First-principles data

Task: estimate the DFT-PBEsol result for Ba1 Li4 Sb2 in R-3m.
Answer: elastic stiffness c13 10.11 GPa, elastic stiffness c33 68.21 GPa, elastic stiffness c44 18.37 GPa, ν_H 0.189, v_L (polycrystal) 3.972 km s⁻¹ and aggregate shear-wave velocity V_S 2.459 km s⁻¹

Task: estimate the PET-MAD-S 1.6 (machine-learned potential) result for C2 Si1 Ti1 in P-4m2 (remark: without LO-TO splitting).
Answer: highest Γ-point phonon frequency 750 cm^-1

Task: estimate the DFT-PBEsol result for SrGeAs2O8 in C2/m (on the lattice of SrGeP2O8).
Answer: mean high-frequency relative permittivity 3.438 and directionally averaged long-wavelength refractive index 1.854

Q: What does DFT-HSE06 give for Bi4 K1 Rb3 Sr4 in I4mm (+2.4% equibiaxial strain in (001))?
A: The calculated smallest valence-to-conduction band gap at the same k-point is 1.253 eV, the E(ε) − E(0) is 3.404 meV/atom and the mean in-plane normal stress in the tension-positive convention is 0.454 GPa.

Q: What does DFT-PBEsol give for Cu2 In1 S1 Sc1 Se3 in P1 (remark: without LO-TO splitting)?
A: The highest Γ-point phonon frequency is 346 cm^-1.

Task: estimate the SCAN result for Ag2 B1 Pd6 in Fm-3m (remark: doubtful).
Answer: near-Fermi-level density of states (DOS, window half-width ≈ 0.2 eV) 0.323 states/eV per atom

Task: estimate the DFT-HSE06 result for Mo2 Si1 in P-62m.
Answer: calculated energy gap 0.00 eV

Task: estimate the PET-OMAD-S (machine-learned potential) result for Be3 Hg2 S6 Zn1 in P3m1.
Answer: incompressibility 73 GPa